Simulation summary

Formula  System  Functional  Remark  Result
amorphous MoO3 with 4.1 OH per nm² (a model of molybdenum's native oxide)  reaction [C4H9O3P]H* + HfCl4 → [C4H9O3P]HfCl3* + HCl at a full inhibitor layer of butylphosphonic acid (bound by BuPO3H2 + OH* → PC4H10O3* + H2O; 3.4 per nm²), 1.46 nm² cell  rev-vdW-DF2//r2SCAN+rVV10  not checked against measurements; a chelated product may be lower; one patch of a glass that a learned potential made  reaction energy from the separated reactants to the adsorbed products -1.04 eV; energy of the separated products relative to the separated reactants -0.89 eV
the reaction N2* → 2 N* on Ir(111) precovered with 13.6 F per nm²  1.03 nm² cell  r2SCAN+rVV10//rev-vdW-DF2  not checked against measurements  reaction energy for separately adsorbed reactants and products 2.74 eV